* La2Ti4O11 (R3c): HSE06 calculated energy gap 4.34 eV
* Mg4NiO5 (P63/mmc): r2SCAN+U calculated energy gap 3.88 eV